Calculated properties

Te₂BrCl (C2/m, monoclinic) / r2SCAN+rVV10 / ΔEf: -0.37 eV per atom
CaHf(AsO4)2 (I-4m2) / HSE06 / theoretical direct gap Eg^dir: 5.70 eV / theoretical energy gap including spin-orbit interaction: 5.70 eV / theoretical minimum direct band gap with spin-orbit coupling: 5.70 eV
Rb₃NaPb₄ (Cmcm, orthorhombic) / r2SCAN / mh* (∥ a): 0.089 m_0 / hole effective mass along [001]: 1.5 m_0
Y₂MnZnC (P4/mmm, tetragonal) / r2SCAN / net spin moment: 0.00 μB per atom
La₂Pt₉Al (Cmmm, orthorhombic) / r2SCAN / atomic volume: 18.5 Å³/atom
SrAuF4 (I4/mcm) / r2SCAN shifted to the HSE06 gap / no(589 nm): 1.63 / RI at 589 nm (along c): 1.73
VTe₂ (C2/m, monoclinic) / r2SCAN+rVV10 / V 3d orbital occupancy per atom: 3.9 / occupied V 3d band center relative to the Fermi level: -1.74 eV / Te 5s orbital occupancy per atom: 1.9 / occupied Te 5s band center relative to the Fermi level: -11.15 eV / Te 5p orbital occupancy per atom: 4.3 / occupied Te 5p band center relative to the Fermi level: -2.80 eV
Tl₃Sm₂TbS₆ (C2/m, monoclinic) / r2SCAN+rVV10 / electron DOS mass mde: 3.6 m_0 / effective conduction band density of states (300 K): 1.7e+20 cm⁻³ / energy offset of the second conduction band from the first: 0.08 eV / mh: 0.36 m_0 / m*_DOS,h: 0.38 m_0 / effective density of states for holes at T = 300 K: 6e+18 cm⁻³
SrScPt₂Cu (I4̄m2, tetragonal) / r2SCAN / CIE 1976 lightness: 72 / colour parameter a*: 1 / CIELAB b* (+ yellow, − blue): 4 / chroma C*: 4
Rb4NaCd3F12 (Im-3m) / r2SCAN / plasma energy: 1.09 eV / rms electron group velocity at EF: 1.56 ×10⁵ m/s / electrical resistivity times electron MFP: 67.3 ×10⁻¹⁶ Ω m² / transport spin polarization Pt: -100 %
Ta₂Nb₃W₃ (Immm, orthorhombic) / r2SCAN (remark: metallic, and in good metals electrons carry most of the heat) / B/G: 3.29 / longitudinal speed of sound: 4.70 km/s / speed of sound (transverse waves): 2.19 km/s / Debye-averaged speed of sound: 2.46 km/s / ΘD: 284 K / lower limit of lattice thermal conductivity: 0.76 W/(m K)
Nb₃CrB₇ (Cmcm, orthorhombic) / r2SCAN / ρλ product along the least favorable axis: 19.1 ×10⁻¹⁶ Ω m² / transport spin polarization Pt: -1 %